Simulation summary

We ran r²SCAN on wurtzite-type AlN with calcium substituted on 16.7% and zirconium on 16.7% of the cation sites ((0001) film at +2% biaxial strain, one quasi-random Al32Ca8Zr8N48 cell, single domain) (remark: the same calculation in r2SCAN+rVV10 missed its lab check) and found that its effective piezoelectric coefficient d33,f of a clamped film along the film normal is 11.38 pm/V. We ran ωB97M-V/SMD//B3LYP-D4 with no outer waters on MoO2(C2O4)(OH)(H2O)⁻ (aq) (distorted octahedral, singlet, ligand bound by 2 carboxyl O; ligand, in any protonation state: oxalate) and found that its Mo charge in Knizia's intrinsic atomic orbital scheme is 1.88 e, its intrinsic atomic orbital charge on the oxalate ligand is -1.38 e, its average oxo ligand charge (IAO) is -0.61 e, its net charge on the water ligand from IAO population analysis is 0.10 e, its IAO fragment charge of the hydroxido ligand is -0.39 e and its IAO charge on the most positive H is 0.429 e. When AlMe2Cl adsorbed on bare amorphous InGaZnO4 (coverage 0.86 per nm², intact) is calculated with r2SCAN+rVV10 (remark: not checked against measurements; one small patch, and a learned potential made the glass; at best metastable, as a reacted form is lower in r2SCAN+rVV10), the E_ads (vs. ½ [AlMe2Cl]2) is -2.31 eV. We ran r²SCAN on a carbon-on-oxygen substitution paired with a zirconium-on-gallium substitution in monoclinic gallia (charge -1, at a 6-fold site of Ga and a 4-fold site of O, C1 symmetry) and found that its average distance between the defect C atom and 2 neighboring Ga atoms is 1.892 angstrom and its net integrated spin magnetization is 0 μB. We ran B2GP-PLYP-D3(BJ)//ωB97X-D3(BJ) on gaseous RuEt⁻ (triplet, anion of: ethylruthenium) (remark: the singlet is spin-contaminated, so the true gap is probably about twice this) and found that its electronic energy of the singlet state with respect to the triplet state is 0.38 eV. We ran r2SCAN-D4//PBE0-D3(BJ) on gaseous PdF2 (remark: spin-orbit coupling is treated only roughly; a ground state's spin is unsure) and found that its ΔE(BS singlet − triplet) is 13.5 kJ mol⁻¹. When the surface dissociation step Al(C2H5)F2* + * → Al(C2H5)F* + F* on Al/Ir-terminated IrAl(110) is calculated with optB88-vdW//rev-vdW-DF2 (remark: this method puts whole depositions too far uphill), the reaction energy with each species adsorbed separately is 0.70 eV. When a Zn atom (bonded to 4 O; 2.91 Å from the defect) at an O vacancy holding one H (charge -1; as H on metal; the missing O was bonded to 2 Ga and 2 Zn; nearest metals Ga at 1.8 Å, Zn at 2.6 Å, Zn at 2.8 Å, Zn at 3.3 Å and Zn at 3.4 Å) in Ga-Zn-O in the amorphous phase (Ga:Zn at. ratio 1:2) is calculated with r²SCAN (remark: not checked against measurements; a learned potential made the glass; metals trap two of the electrons, and in HSE06 such forms are almost never as stable as charge +1; includes a lasting rearrangement of the glass; without the cell's charged background, about 0.2 eV higher per unit of positive charge; with the core hole its sign may differ), the initial-state zinc 1s core-electron binding energy minus its mean value in the film without defects is 0.50 eV and the initial-state chemical shift of the Zn 1s XPS binding energy from the same atom's defect-free value is 0.47 eV. When a shorted capacitor of wurtzite GaN (0001) between N-ended HfN(111) electrodes (8 cation planes thick, rock-salt HfN strained to fit the film, abrupt single-domain model, planes counted from the interface that the polarization points away from) is calculated with r2SCAN+rVV10 (remark: not checked against measurements; an electrode reconstructed), the out-of-plane polar off-centering of cations relative to anions in cation plane 1 is 0.66 angstrom, the out-of-plane polar off-centering of cations relative to anions in cation plane 2 is 0.64 angstrom, the out-of-plane polar off-centering of cations relative to anions in cation plane 3 is 0.64 angstrom, the out-of-plane polar off-centering of cations relative to anions in cation plane 4 is 0.64 angstrom, the out-of-plane polar off-centering of cations relative to anions in cation plane 5 is 0.64 angstrom and the out-of-plane polar off-centering of cations relative to anions in cation plane 6 is 0.64 angstrom. We ran r2SCAN+rVV10 on ZnEt2 adsorbed on β-Si3N4(0001) with 6.0 NH2 and 6.0 NH per nm² (coverage 0.67 per nm², intact) (remark: not checked against measurements) and found that its E_slab+ads − E_slab − E_ads,free is -0.75 eV. When an In atom (bonded to 5 O; to 6 O without the defect; 2.84 Å from the defect) at interstitial H (charge -1; as a hydroxyl; nearest metals Zn at 2.5 Å, Ga at 2.5 Å, Zn at 2.5 Å, In at 2.6 Å and In at 2.8 Å) in amorphous In-Ga-Zn-O (In:Ga:Zn = 3:1:1) is calculated with HSE06 on r2SCAN geometries (remark: such values missed their lab check, which had only other elements; a learned potential made the glass; it may ionize in a larger cell; metals trap two of the electrons, and in HSE06 such forms are almost never as stable as charge +1; includes a lasting rearrangement of the glass), the ¹¹⁵In NMR quadrupolar coupling parameter C_Q is 217 MHz. We ran TASK on interstitial H near the a-HfO2/a-InGaZn4O7 interface (3.4 Å into the amorphous InGaZn4O7 from interface 1, bonded to 1 O at charge +1, bonded to 2 Zn at charge -1) (remark: one site in one model; one charge is only metastable; a charge may be bound only by the small cell; the same calculation in HSE06 missed its lab check) and found that its (+1/0) charge transition level above the VBM of amorphous InGaZn4O7 is 4.59 eV.